Computed values

* Hf2In4Ga intermetallic (space group #127), neutral Ga_i center, 28-atom cell, from the pure elements: PET-MAD-S 1.6 (machine-learned potential) formation energy 0.56 eV
* Mn2FePtNi8 intermetallic (space group #8): PBEsol magnetic moment 1.20 μB/atom
* TaV3Ga2C2 (space group P3m1), Fe substituting for V (site 1 of 3), 8.33% Fe: r2SCAN density of states within about 0.4 eV of the Fermi level 0.516 states/eV per atom, spin polarisation near the Fermi level -4.91 %, largest spin moment on one atom 2.550 μB
* vanadium manganese bromide V2MnBr6 (space group #12), atomically thin sheet, 2 layers: LDA (remark: not the ground state) largest spin moment on one atom 4.592 μB
* Ge4S2SeTe (space group P21/m), (010) surface, 7.8 Å film: HSE06 calculated band gap 1.03 eV
* HfTaS2Te2 (space group #156), neutral Hf_Ta center, 24-atom cell: r²SCAN+D3(BJ) density of states within about 0.4 eV of the Fermi level 0.399 states/eV per atom
* ZrTiSe2Te2 (space group #6): PET-OMAD-S (machine-learned potential) (remark: doubtful: it includes the strain energy of another functional's geometry) formation energy -1.00 eV/atom
* Cd5Hg3S8 (space group P3m1), I substituting for S (site 3 of 8), 1 in 24: LAK calculated gap between filled and empty levels 0.000 eV
* In2Al3BAs6 (space group #8), neutral Al_In center (site 2 of 2), 36-atom cell, from the pure elements: PBEsol formation energy -0.63 eV
* CuIrGeS4 (space group #74), neutral Ir_Ge center, 28-atom cell: LDA (remark: doubtful) net spin moment of the cell 0.001 μB, largest spin moment on one atom 0.000 μB
* Ge2Si7C (space group #44), N_C center, 1 in 5: HSE06 calculated gap between filled and empty levels 0.000 eV
* zirconium gold germanide ZrAuGe2 (space group #123): SG4 density of states within about 0.4 eV of the Fermi level 0.450 states/eV per atom
* Ba2PtPdGa6 intermetallic (space group #166), neutral V_Pd center, 40-atom cell, from the pure elements: PBEsol formation energy 1.49 eV
* ZrCuSiP (100) surface (space group #129), 7.1 Å film: PBEsol density of states within about 0.2 eV of the Fermi level 0.508 states/eV per atom
* rubidium lithium vanadium sulfide Rb2LiVS4 (space group #70), (010) surface plane, 13.0 Å film: HSE06 mean distance to the nearest neighbour 2.454 Å, distance between the film's outermost nuclei 11.95 Å, shortest distance between two atoms 2.111 Å
* BaCaZn intermetallic, (110)-oriented film, about 11 Å thick, with Eu for the outermost Ba: HISS magnetic moment 1.25 μB/atom
* NbFeNi2 intermetallic (space group #139), (100) surface plane, 9.0 Å film: r2SCAN magnetic moment 0.53 μB/atom
* NbIr (space group P4/mmm): optB88-vdW density of states within about 0.4 eV of the Fermi level 0.860 states/eV per atom
* RbLi2AcBi2 intermetallic (space group #164), (11-20) surface plane, 7.3 Å film: PBEsol ionization potential 3.44 eV
* NbSn2S6 (space group C2/m), sheet, 2 layers: SOGGA work function 5.63 eV
* potassium barium antimonide KBaSb (space group #216), (110) surface plane, 14.4 Å film: HISS ionization potential 3.42 eV
* MgHN (110) surface (space group #40), 3.5 Å film: WC (remark: doubtful: it includes the strain energy of another functional's geometry) surface energy 0.97 J/m2
* sodium lithium rhodium hydride Na2LiRhH6 (space group #164), Ca_Na center, 1 in 6: DD-r²SCANH (remark: doubtful: the k-mesh, or the interpolation on it, may be too coarse) calculated widest gap near the Fermi level 4.323 eV
* SrSnS2 (space group P21/m), (010) surface, 10.4 Å film: HSE12s ionization potential 4.03 eV